DFT results

Task: estimate the DFT (PBEsol) result for ordered Na₀.₇₅Li₀.₂₅O [Cm, monoclinic] (remark: doubtful: the cell and its end members may not have kept one structure).
Answer: energy of mixing from LiO and NaO in the C2/m structure 41.74 meV/atom

Q: What does DFT (r2SCAN) give for ordered Na₀.₂₅Li₀.₇₅O [Cm, monoclinic] (remark: doubtful: the cell and its end members may not have kept one structure)?
A: The energy of mixing from LiO and NaO in the C2/m structure is 62.87 meV/atom.

Task: estimate the SevenNet-0+D3(BJ) (machine-learned potential) result for NaLiO2 [Cm] (remark: doubtful: the cell and its end members may not have kept one structure).
Answer: energy of mixing from LiO and NaO in the C2/m structure 5.214 meV/atom